We ran MACE-MPA-0 (machine-learned potential) on LiZrNO [P-6m2] and found that its polycrystalline shear modulus in the Voigt-Reuss-Hill approximation is 68.87 GPa, its VRH Young's modulus is 182.3 GPa, its C11 is 245.3 GPa, its C12 is 184.3 GPa, its C13 is 74.38 GPa and its C33 is 397.4 GPa. When FeRu3 [C2/m] is calculated with DFT (r2SCAN) (remark: not the ground state), the electronic density of states near the Fermi level (within about 0.2 eV) is 1.015 states/eV per atom, the mean Fermi velocity ⟨vF⟩ is 3.968 10⁵ m/s, the spin polarisation in the vicinity of the Fermi level is 9.01 % and the maximum local spin moment is 2.961 Bohr magnetons. We ran DFT (PBEsol) on GaSb4P2As3 [I-4m2] and found that its heat of formation is 0.22 eV per atom. When V [Im-3m] (+1.5% uniaxial strain along [111]) is calculated with hybrid DFT (HSE06), the mean Fermi velocity ⟨vF⟩ is 5.168 10⁵ m/s. Measurements on unstrained GaN (zincblende, F-43m) find a static permittivity of 9.3. When zinc-blende gallium nitride [F-43m] (+4.5% [110]/[001] shear strain) is calculated with DFT (PBEsol), the total (electronic + ionic) dielectric constant is 10.6. When TiNi5P [P4/mmm] is calculated with mBEEF, the electronic density of states near the Fermi level (within about 0.2 eV) is 0.487 states/eV per atom. We ran rVV10 on Sn3Te5Se [R3] and found that its C33 is 58.44 GPa, its C44 is 6.10 GPa and its Hill-averaged Poisson ratio is 0.406. When Rh2CuSi [Fm-3m] is calculated with r²SCAN+rVV10, the electronic density of states near the Fermi level (within about 0.2 eV) is 0.361 states/eV per atom, the mean Fermi velocity ⟨vF⟩ is 5.584 10⁵ m/s, the Drude plasma energy ħω_p averaged over directions is 5.526 eV and the ρ0λ averaged over transport directions is 11.60 10⁻¹⁶ Ω m². When cesium tin bromide [I4/mcm] is calculated with rSCAN, the calculated smallest direct gap is 0.900 eV. We ran PBEsol+DMFT on Co4Mn3Fe [Im-3m] and found that its largest long-lived d-shell local moment in the paramagnetic state is 3.284 Bohr magnetons and its max. instantaneous d moment is 3.503 Bohr magnetons. We ran DFT (r2SCAN) on BeZn3SSe3 [P3m1] and found that its heat of formation is -0.87 eV per atom. We ran GAM on RbK3S2 [P-4m2] and found that its lowest q = 0 optical phonon frequency ν_opt (minus sign if imaginary) is 65.30 cm⁻¹. When Mg2InSbO6 [R3] is calculated with DFT (PBEsol) (remark: doubtful), the hole effective mass (harmonic mean over directions) is 2.825 m_e. When ZrSnO4 [Cmmm] (8 GPa) is calculated with DFT (r2SCAN), the volume per atom is 12.1 Å3/atom. We ran PET-OMat-S (machine-learned potential) on Mn2Mo [I4/mmm] and found that its polycrystalline shear modulus in the Voigt-Reuss-Hill approximation is 54.50 GPa, its VRH Young's modulus is 147.3 GPa, its C11 is 206.2 GPa, its C12 is 151.6 GPa, its C13 is 127.5 GPa and its C33 is 261.3 GPa. When Hg3SeTe2 [I-4m2] is calculated with DFT (r2SCAN), the cell length a is 4.578 Å, the length of lattice vector c is 19.17 Å, the mass density is 7.737 g/cm3, the avg. NN distance rNN is 2.773 Å, the smallest first-neighbour distance of tellurium is 2.828 Å and the maximum distance from Te to its first-shell neighbors is 2.834 Å.